First-principles data

polar orthorhombic (Pca21) HfO₂ with Gd on 6.25% of the cation sites and compensating vacancies on 1.56% of the O sites, (111) film, -1% biaxial strain, one Hf₃₀Gd₂O₆₃ SQS / r2SCAN+rVV10 / Z*(Gd), mean: 4.03 e / Z*(Hf), mean: 5.17 e / Z*(O), mean: -2.59 e